First-principles data

Sr4Zn [Pm-3m], in the unit cell of Sr4Ag by PBEsol → min. optical phonon freq. at Γ (imag. as negative) 35.47 cm^-1, electron-phonon mass enhancement parameter λ 0.600, conduction-electron mean free path at 300 K 5.903 nm